DFT results

r2SCAN run on monoclinic Na2ScPaSe4 (P2/m, #10) finished: largest on-site spin moment (sphere-integrated) = 1.17 μB
r²SCAN+U run on Ca2CrWO6 (P-1) finished: largest on-site spin moment (sphere-integrated) = 2.34 μB
r2SCAN run on tetragonal MgZn2MnS4 (I-42m, #121) finished: largest on-site spin moment (sphere-integrated) = 4.19 μB
r²SCAN+rVV10 run on Ba2UTe4 (Pbam) finished: largest on-site spin moment (sphere-integrated) = 2.18 μB, average spin splitting in the highest 1 eV of occupied states = 0.012 eV, mean spin-splitting energy over the first 1 eV of the unoccupied bands = 0.002 eV, energy of the most stable non-altermagnetic spin configuration with respect to the most stable altermagnetic one = 1.2 meV per magnetic atom
r2SCAN run on monoclinic Ca3IrO6 (P21/c, #14) finished: largest on-site spin moment (sphere-integrated) = 1.17 μB, energy of the most stable non-altermagnetic spin configuration with respect to the most stable altermagnetic one = -0.3 meV per magnetic atom
r2SCAN run on orthorhombic Nb3Mn2Ga3 (Immm, #71) finished: largest on-site spin moment (sphere-integrated) = 3.43 μB
r²SCAN+U run on MnH2CPO6 (C2/m) finished: largest on-site spin moment (sphere-integrated) = 4.28 μB
r²SCAN+U run on monoclinic Cs2MnP4O12 (P21/c, #14) finished: largest on-site spin moment (sphere-integrated) = 4.32 μB, energy of the most stable non-altermagnetic spin configuration with respect to the most stable altermagnetic one = -1.0 meV per magnetic atom
r2SCAN run on orthorhombic NaYb(CO3)2 (Pmc21, #26) finished: largest on-site spin moment (sphere-integrated) = 0.85 μB, energy of the most stable non-altermagnetic spin configuration with respect to the most stable altermagnetic one = -1.6 meV per magnetic atom
r2SCAN run on monoclinic Na2LiIrO4 (P2/m, #10) finished: largest on-site spin moment (sphere-integrated) = 0.77 μB
r²SCAN+rVV10 run on La7Fe2Bi3 (Cmmm) finished: largest on-site spin moment (sphere-integrated) = 0.16 μB
r2SCAN run on tetragonal ThMn2Ge2 (I4/mmm, #139) finished: largest on-site spin moment (sphere-integrated) = 3.60 μB; vs measured: ThMn2Ge2 (phase not stated): ordered moment 1.8 μB (for Mn, 80 K, approximate, common to the compound series, neutron diffraction)